First-principles data

| Formula | Symmetry | Case | Functional | Remark | Result |
|---|---|---|---|---|---|
| Mg4In5Ga | P-1 | - | PBEsol | - | wavenumber of the lowest-lying optical phonon at the Brillouin zone centre (negative if imaginary) 50.28 cm-1 |
| MgPtTe | F-43m | I_Te defect, on 1 of 8 sublattice sites | revTPSS | doubtful: it includes the strain energy of another functional's geometry | substitutional energy 1.6 eV |
| Cu2MgSe2 (11-20) surface | R-3m | thickness t = 7.8 Å | r²SCAN | - | electron affinity (EA) 3.9 eV |
| CoCuPt (110) surface | P4mm | thickness t = 7.6 Å | r²SCAN | - | mean density of states in a window of roughly ±0.2 eV centred on EF 0.656 states/eV per atom; electron spin polarization in an energy window around EF -39.63 %; largest local spin magnetic moment μ_spin 2.151 Bohr magnetons |